DFT results

trigonal Co2NiO3 (space group #164); SevenNet-l3i5 (machine-learned potential) (remark: not the ground state; doubtful: it relaxed to a cell whose proportions differ from the given one's by over 8%); B0 138 GPa
TiAu3 (space group Pmmn); PET-OMat-S (machine-learned potential); B0 145 GPa
RuCu2Al4 (space group Cmmm); HSEsol; B0 145 GPa
CaPd4O8 (space group R-3m); PET-OMat-S (machine-learned potential); B0 80 GPa
Cd4MgS4Te (space group Imm2); DFT (r2SCAN); B0 56 GPa
tetragonal Co3Pt4Cu (space group #123); hybrid DFT (HSE06); B0 182 GPa
tetragonal FePd4In5 (space group #123); SevenNet-l3i5 (machine-learned potential); B0 113 GPa
Na2ZnMnCl6 (space group R3); PET-OMat-S (machine-learned potential); B0 33 GPa
orthorhombic Al10N8AsP (space group #21); PET-MAD-S 1.6 (machine-learned potential); B0 161 GPa
orthorhombic Rb2SnSb2 (space group #72); SevenNet-0+D3(BJ) (machine-learned potential); B0 14 GPa
tetragonal La12Ga3Al (space group #123); PET-OMat-S (machine-learned potential); B0 37 GPa
Tl2ZnSnSe4 (space group I-42m); DFT-PBEsol; B0 31 GPa